{"compound": "Ge (Fd-3m) with V on 1.56% of the Ge sites (6.8×10²⁰ cm⁻³)", "system": "periodic array of neutral dopants, at the undoped r2SCAN lattice, no spin-orbit coupling, conduction band edge taken at L", "method": "TASK on r2SCAN geometries", "remark": "not checked against measurements", "majority-spin V d level center in the VB relative to the VBM [eV]": -0.64, "bottom of the majority-spin V d level in the valence band (above the valence band edge) [eV]": -0.84, "maximum energy of the majority-spin V d level in the valence band, relative to the valence band maximum [eV]": -0.47, "filling fraction of the majority-spin V d level lying in the VB [%]": 100, "share on V of the majority-spin V d level in the valence band [%]": 63}